DFT results

Pd3Co3C in P31m by DFT-r2SCAN -> D_calc 9.66 g/cc, cohesive energy per atom 4.60 eV per atom, density of states at the Fermi energy 0.651 per eV per atom
VAu2N in Imm2 by DFT-r2SCAN -> D_calc 14.55 g/cc, ΔE vs. competing phases 121 meV per atom, cohesive energy per atom 4.63 eV per atom, density of states at the Fermi energy 0.22 per eV per atom
beta-gallium sesquioxide, spin-restricted by DFT-r2SCAN -> D_calc 5.93 g/cc, cohesive energy per atom 4.93 eV per atom; vs lab value: Ga2O3 (C2/m): cohesive energy 4.94 eV per atom (heats of formation); Ga2O3 (β, C2/m): density 5.88 g/cm³ (X-ray density)
InZn7Cu7 in P21/m, spin-restricted by DFT-r2SCAN -> D_calc 8.40 g/cc, cohesive energy per atom 2.76 eV per atom, density of states at the Fermi energy 0.244 per eV per atom
ThFe3MnBi3O12 in R3 by DFT-r2SCAN -> D_calc 8.40 g/cc, cohesive energy per atom 5.08 eV per atom
InScSr3Sb4 in C2/m by DFT-r2SCAN -> D_calc 5.01 g/cc, ΔE vs. competing phases 86 meV per atom, cohesive energy per atom 3.44 eV per atom
OsSbTe in P21/c by r2SCAN+rVV10 -> D_calc 10.88 g/cc, ΔE vs. competing phases -15 meV per atom, cohesive energy per atom 4.77 eV per atom; vs lab value: density 10.96 g/cm³ (arsenopyrite type, 298 K, X-ray density)
RhSiSe3Cl in P21/m by r2SCAN+rVV10 -> D_calc 4.68 g/cc, ΔE vs. competing phases 57 meV per atom, cohesive energy per atom 4.02 eV per atom
potassium monoferrite in Pbca by DFT-r2SCAN -> D_calc 3.41 g/cc, ΔE vs. competing phases -73 meV per atom, cohesive energy per atom 4.61 eV per atom
TaMn2SiC2 in P63/mmc by DFT-r2SCAN -> D_calc 8.45 g/cc, ΔE vs. competing phases 181 meV per atom, cohesive energy per atom 5.94 eV per atom, density of states at the Fermi energy 0.24 per eV per atom
AgNiCa2 in C2/m by DFT-r2SCAN -> D_calc 3.99 g/cc, ΔE vs. competing phases 5 meV per atom, cohesive energy per atom 3.13 eV per atom, density of states at the Fermi energy 0.62 per eV per atom
ZrMgSe3 in P21/m by r2SCAN+rVV10 -> D_calc 4.91 g/cc